crystal  symmetry  system  observed  theory  result
SiGe  P-3m1  -  -  PET-OMAD-S (machine-learned potential)  min. optical phonon freq. at Γ (imag. as negative) 73.74 cm⁻¹
O3-NaScO2  -  -  -  DFT (LDA)  min. optical phonon freq. at Γ (imag. as negative) 178.9 cm⁻¹
InGaS2  -  two-dimensional crystal, biaxially strained in plane by +0.5%  -  DFT-PBEsol  min. optical phonon freq. at Γ (imag. as negative) 53.79 cm⁻¹
Si3H  P-3m1  biaxial ε_∥ = -2%, (0001) plane  -  rev-vdW-DF2  min. optical phonon freq. at Γ (imag. as negative) 74.39 cm⁻¹
Cd3Zn3STe5  P3m1  -  -  PET-OMat-S+D3(BJ) (machine-learned potential)  min. optical phonon freq. at Γ (imag. as negative) 20.09 cm⁻¹
K4Sb3  Cmcm  -  -  PET-OMat-S (machine-learned potential)  min. optical phonon freq. at Γ (imag. as negative) 32.41 cm⁻¹
MnFe  P4/mmm  +0.8% uniaxial strain along [001]  -  MEAM (force field)  min. optical phonon freq. at Γ (imag. as negative) 133.9 cm⁻¹
HfGeO4  P-421m  -  -  DFT (r2SCAN)  min. optical phonon freq. at Γ (imag. as negative) 98.86 cm⁻¹
Ba2ZrSnO6  P4/mmm  -2.4% biaxial strain in the (110) plane  -  DFT-PBEsol  min. optical phonon freq. at Γ (imag. as negative) 84.24 cm⁻¹; average electronic part of the relative permittivity 4.669; n_∞ (orientational average) 2.161
ScPb2TaO6  Amm2  biaxially strained by +3.6% in the (010) plane, cell otherwise fixed  -  SevenNet-l3i5 (machine-learned potential)  min. optical phonon freq. at Γ (imag. as negative) 41.55 cm⁻¹
AuMnSi  F-43m  -  -  DFT-PBE  min. optical phonon freq. at Γ (imag. as negative) 196.0 cm⁻¹
KLiTa2O6  C2  -  -  SevenNet-0 (machine-learned potential)  min. optical phonon freq. at Γ (imag. as negative) 51.78 cm⁻¹
tetragonal NaTaO3  P4/mbm  -  -  MACE-MPA-0+D3(BJ) (machine-learned potential)  min. optical phonon freq. at Γ (imag. as negative) 53.67 cm⁻¹
MgO  P63mc  -  MgO (Fm-3m): electronic permittivity 2.944 (single crystal, 300 K); MgO (periclase, Fm-3m): refractive index 1.74 (visible light)  DFT-PBE  min. optical phonon freq. at Γ (imag. as negative) 80.85 cm⁻¹; average electronic part of the relative permittivity 3.015; n_∞ (orientational average) 1.736; birefringence n_∥ − n_⊥ relative to the optic axis 0.006
GeSnS2Se2  -  two-dimensional crystal  -  PET-OMAD-S (machine-learned potential)  min. optical phonon freq. at Γ (imag. as negative) 72.93 cm⁻¹
PbMgSSe  P4/mmm  -  -  PET-OMat-S (machine-learned potential)  min. optical phonon freq. at Γ (imag. as negative) -152.1 cm⁻¹